Simulation summary

r²SCAN gives N at the asymmetric 70° grain boundary (10 -6 -4 1)/(8 -6 -2 -9) in hcp Ru (lowest arrangement found, 3.97 solute atoms per nm²) (remark: the solute changed the boundary's structure; a lower structure may exist) a shortest nitrogen-ruthenium distance of 1.92 angstrom, a mean QTAIM charge of the N solute atoms of -1.01 e and a mean Voronoi volume of the nitrogen solutes of 11.3 Å³.